r²SCAN+rVV10 with PBEsol's Born charges and ε∞ predicts that the anatase polymorph of TiO2 doped substitutionally with 1 In (for Ti) and interstitially with 1 H per 8 formula units (single-domain Cm phase, lowest-energy configuration sampled, clamped at its stress-free lattice, 0 K, parent anatase axes ordered a ≤ b) (remark: this method missed its lab check) has a mean static permittivity of 54.3, a static permittivity along a of 75.7, a static permittivity along b of 61.7 and a static permittivity along c of 25.4.
r²SCAN on r²SCAN+rVV10 geometries predicts that a free-standing (011) film of 5 cation layers cut from polar orthorhombic (Pmn21) HfO2 (indexed on a 3.4 × 5.1 × 3.8 Å cell, 1×2 cell, with 1 × (O²⁻ added on the positive face and O²⁻ taken off on the negative face) per 87 Å² cell) (remark: not checked against measurements; it may have no barrier to the lower form; only metastable) has a vacuum level at the polarization's positive face minus that at its negative face of -0.54 eV.
transition-state theory on rev-vdW-DF2//r²SCAN+rVV10 predicts that dichlorobis(cyclopentadienyl)hafnium adsorbed on bare (110) face of tungsten (lateral cell area 1.13 nm², under 10 Pa of gas) (remark: this method missed its lab check on desorption; the adsorbed molecule has a nearly broken bond) has a log10 of the equilibrium fractional coverage by the intact molecule, ignoring reactions (250 °C) of 0.0.
PBE0-D3(BJ)/SMD//B3LYP-D4 predicts that the Si-N bond-breaking reaction in wet etching of silicon nitride (modeled as a Si(OH)3-NHSiH3 cluster) by aqueous HF2⁻ with NH4⁺ (3 extra explicit H2O, [preassociated etchant] = 1 M, associative mechanism) (remark: this method missed its lab check; the change with temperature is unreliable; ωB97M-V's Si-N barriers are far below those from measured etch rates) has a log10 of the Eyring rate per bond in s⁻¹ (80 °C, 1 mol/L of preassociated etchant) of 3.5.
r²SCAN-D4/SMD//B3LYP-D4 predicts that aqueous-phase scission of the yttrium–oxygen bond in YF2(H2O)-OY(OH)2(H2O) (a molecular model for Y2O3) by the F⁻ ion (1 M etchant, 3 more waters treated explicitly, bond from the metal to the incoming group forms first) (remark: this method missed its lab check; the metal has fewer neighbors than in many solids, so may react far more easily than its film; the metal may hold too few waters; ωB97M-V's barriers on metals are below measured ones; forms with a further bridge, which can be much lower, were left out) has a Gibbs energy barrier at 25 °C (largest rise from the reactants or any minimum reached first) of 40.3 kJ/mol and a log10 of the Eyring rate per bond in s⁻¹ (25 °C, 1 mol/L of etchant) of 5.7.
rev-vdW-DF2 gives SiF4 on Si-terminated NiSi2(111) a F-Si bond length within the adsorbate of 1.57 Å.
LAK on r²SCAN geometries predicts that an O atom (bonded to 2 In and 1 Zn; to 3 In and 1 Zn without the defect; 2.08 Å from the defect) at interstitial H (charge -1; as a hydroxyl; nearest metals Ga at 2.4 Å, In at 2.4 Å, Zn at 2.5 Å, Zn at 2.7 Å and In at 3.1 Å) in a-InGaZnO (In:Ga:Zn = 2:2:1) (remark: such values missed their lab check; a learned potential made the glass; metals trap two of the electrons, and in HSE06 such forms are almost never as stable as charge +1; includes a lasting rearrangement of the glass) has a quadrupole coupling C_Q of ¹⁷O of 3.48 MHz.
DFT (PBEsol) predicts that a junction of two bcc Mo(001) electrodes separated by Cl at 6.7 atoms per nm² (layers listed bottom to top, close-packed directions aligned) (remark: the same calculation in r2SCAN missed its lab check; an idealized interface; the parted faces rebuild) has a work of separation (at the weakest cut) of 2.30 J/m².
HSE06 (partly with r²SCAN force constants) + T-matrix and Boltzmann transport predicts that Sb on Si's site in 4H-SiC [P63mc] (4H polytype, hexagonal (h) Si site, charge +1, no free-carrier scattering, 1e20 defects/cm³, averaged over directions) (remark: the same calculation in r2SCAN missed its lab check on dopants that give free carriers; the defect's scattering is probably a little low; from a small supercell, whose images affect the defect strongly) has a lattice thermal conductivity at 200 K of 261 W/(m K), a lattice thermal conductivity at 400 K of 133 W/(m K) and a lattice thermal conductivity at 600 K of 93.0 W/(m K).
ωB97M-V/SMD//B3LYP-D4 gives aqueous-phase scission of the gallium–oxygen bond in Ga(OH)2(H2O)-OGa(OH)2(H2O) (a molecular model for Ga2O3) by the F⁻ ion (1 M etchant, 3 more waters treated explicitly, bond from the metal to the incoming group forms first) (remark: this method missed its lab check; includes the metal's uptake of water; the metal may hold too few waters; forms with a further bridge, which can be much lower, were left out) a Gibbs energy of the reactant complex relative to the separated reactants (25 °C) of 0.7 kJ/mol, a Gibbs energy of the first transition state relative to the separated reactants (Ga-F forms, 25 °C) of 28.6 kJ/mol, a Gibbs energy of the intermediate relative to the separated reactants (with the bond whole and a new group other than water on the metal, 25 °C) of -14.8 kJ/mol, a Gibbs energy of the second transition state relative to the separated reactants (Ga-O breaks, 25 °C) of 9.8 kJ/mol and a Gibbs energy of the product complex relative to the separated reactants (25 °C) of -1.6 kJ/mol.
r2SCAN meta-GGA gives the metal with the most spin at an O vacancy (charge +1) in amorphous InGaZnO4 (cooled at 270 K/ps) (remark: not checked against measurements; a learned potential made the glass; this method's Ga and In couplings were 30 to 70% too small in two measured radicals; the isotropic part lacks core polarization; such forms are almost never the stable ones; some sites may ionize in a larger cell; some sites aren't minima in HSE06; some sites ionize in HSE06) an isotropic ⁶⁹Ga hyperfine coupling (mean over 12 sites where that is Ga) of 1565 MHz, an isotropic ⁶⁹Ga hyperfine coupling (lowest of 12 sites where that is Ga) of 909 MHz, an isotropic ⁶⁹Ga hyperfine coupling (highest of 12 sites where that is Ga) of 2917 MHz and a scatter (1σ) of the isotropic ⁶⁹Ga hyperfine coupling (over 12 sites where that is Ga) of 616 MHz.
r²SCAN + transition-state theory with a kT/h prefactor gives regular network O atom close to the interface of amorphous Al2O3 on amorphous In3GaZn2O8 (0.1 Å into the amorphous In3GaZn2O8 from interface 1, total charge +1, reaction: O-H → H on another O, sought towards the channel's middle) (remark: one path at one site in one model; not checked against measurements) a log10 of the zero-point-corrected forward rate per second (at 125 °C) of 7.6, a log10 of the zero-point-corrected forward rate per second (at 400 °C) of 10.0, a log10 of the zero-point-corrected reverse rate per second (at 125 °C) of 4.6 and a log10 of the zero-point-corrected reverse rate per second (at 400 °C) of 8.2.
HSE06 on r²SCAN geometries gives a Zn atom (bonded to 4 O at 1.91 to 2.03 Å) in amorphous InZnO_x (In/Zn = 5/1) (quenched sample no. 1, free of defects) (remark: such values missed their lab check; a learned potential made the glass) a quadrupole coupling C_Q of ⁶⁷Zn of 19.9 MHz.
HSE06 ΔSCF on r²SCAN+rVV10 geometries predicts that a Br atom (in Br3Hf; bonded to Hf; accepting an H bond from O; Br-Hf 2.61 Å) of the adsorbed product of the step O-H* + HfBr4 → O-HfBr3* + HBr on (0001)-oriented α-Al2O3 with its surface hydroxylated to 15.3 bridging OH per nm² (0.73 nm⁻² coverage) (remark: not checked against measurements; the product may have lower forms) has a core-level Br 3d5/2 binding-energy shift (relative to Br bonded to Hf in gaseous HfBr4) of -3.51 eV.
PBE0-D3(BJ)//ωB97X-D3(BJ) (ωB97X-V for some structures) predicts that the gas-phase addition pathway from WOCl4 + CH3OH to W(CH3O)(OH)Cl4 (remark: not checked against measurements) has an activation enthalpy at 298 K (from separated reactants, singlet path) of 55.2 kJ/mol.
r2SCAN meta-GGA gives the C49 ZrSi2(001) / 4 atomic planes of hcp Ru(0001) / C49 ZrSi2(001) junction (listed from the bottom up, matched at 4:17:4 surface cells, strained by up to 2.5%, each crystal's close-packed rows turned from the last one's by 10° then 10°) (remark: an idealized interface) a net Bader charge per area of the lower ZrSi2 of 4.1 e/nm², a net Bader charge per area of the Ru of -8.1 e/nm² and a net Bader charge per area of the upper ZrSi2 of 4.1 e/nm².
r2SCAN meta-GGA predicts that cubic copper [Fm-3m, no. 225] (fully relaxed (111)[11-2] shear deformation) has a strain energy (at 15.8% shear strain) of 19.8 meV/atom and a strain energy (at 17.5% shear strain) of 22.7 meV/atom.
DD-r²SCAN predicts that the F_i–V_Si complex in zinc blende SiGe (alloy with ordered site occupancy, spin-only moment 2 μ_B at charge state -1, 1 μ_B at charge state -2) (remark: the same atoms are lower as another defect; the spin is unsure; such values missed their lab check) has a vertical photoionization energy (electron release from charge -2) of 0.24 eV and a vertical emission energy if radiative (hole capture at charge -2) of 0.86 eV.
rev-vdW-DF2 predicts that NH3 on Co/Si-terminated CoSi2(110) has a shortest bond from adsorbate N to surface Co of 2.08 Å and a N-H bond length within the adsorbate of 1.02 Å.
r²SCAN+rVV10 gives one Y adatom on free-standing monolayer 1T-PtSe2 with one Pt vacancy (adatom site after deposition from below) (remark: this method missed its lab check; the atom pulls one of the sheet's from its place) a height above the sheet's mid-plane of -1.62 Å.
r²SCAN+rVV10 predicts that layered hexagonal GaN alloyed with Ca and Hf (25% and 25% of the cation sublattice, respectively), flat layers imposed (0 GPa, Ga24Ca12Hf12N48 quasirandom supercell, single configuration) has an effective coordination number of N of 3.7 and a mean bond length of N of 2.071 Å.
rev-vdW-DF2 gives an adlayer of BH on Ni(111) (0.85 nm² cell) (remark: not checked against measurements) a mean formation energy per adsorbate (18.9 per nm², against BH3(g) and H2(g)) of -1.38 eV and a mean formation energy per adsorbate (21.2 per nm², against BH3(g) and H2(g)) of -1.27 eV.
r²SCAN + Boltzmann transport with electron-phonon scattering predicts that beta-tantalum hemihydride (lattice constants ordered as a < b < c) (remark: this method missed its lab check) has a phonon-limited resistivity at 295 K (along a) of 10.8 μΩ cm, a phonon-limited resistivity at 295 K (along b) of 12.4 μΩ cm, a phonon-limited resistivity at 295 K (along c) of 12.2 μΩ cm, a phonon-limited resistivity at 295 K (from the conductivity's mean over directions) of 11.8 μΩ cm and an electron mean free path at 295 K, as ρλ over the phonon-limited resistivity of 7.77 nm.
B2GP-PLYP-D3(BJ)//ωB97X-D3(BJ) gives gaseous Y(tBu)Cl2 (name: (tert-butyl)dichloroyttrium) (remark: not checked against measurements) a vertical ionization energy of 8.01 eV, an adiabatic ionization energy of 7.26 eV, a vertical electron affinity of 0.71 eV, an adiabatic electron affinity of 1.11 eV and an anion vertical detachment energy of 1.24 eV.